1. gas-phase reaction Cu(Me-amd) + NH2 → Cu(CH3NC(CH2)NCH3) + NH3, Me-amd: N,N'-dimethylacetamidinate: ωB97M-V//ωB97X-D3(BJ) (remark: this method missed its lab check on transition metals' reaction enthalpies) enthalpy change of the reaction at 298 K -42.5 kJ mol⁻¹, reaction Gibbs energy ΔrG at 100 °C and 1 bar -39.9 kJ mol⁻¹, reaction Gibbs energy ΔrG at 200 °C and 1 bar -39.5 kJ mol⁻¹, reaction Gibbs energy ΔrG at 300 °C and 1 bar -39.3 kJ mol⁻¹, reaction Gibbs energy ΔrG at 400 °C and 1 bar -39.1 kJ mol⁻¹
2. reaction of Sn(CH3)3I with HI to form Sn(CH3)2I2 and CH4 in the gas phase: PBE0-D3(BJ)//ωB97X-D3(BJ) enthalpy change of the reaction at 298 K -132.7 kJ mol⁻¹
3. vapor-phase oxidative addition (OA) step Mo(CH2CHCHCH2)2 + HI → MoH(CH2CHCHCH2)2I: r²SCAN-D4//ωB97X-D3(BJ) (remark: the same calculation in ωB97M-V missed its lab check on transition metals' reaction enthalpies; a species has a lower, rearranged form) enthalpy change of the reaction at 298 K -184.0 kJ mol⁻¹
4. metathesis reaction GeH(CH2CH3)3 + Zn(C2H5)2 → Ge(CH2CH3)4 + ZnH(C2H5) in the gas phase: PW6B95-D3(BJ)//ωB97X-D3(BJ) (remark: not checked against measurements) enthalpy change of the reaction at 298 K -14.0 kJ mol⁻¹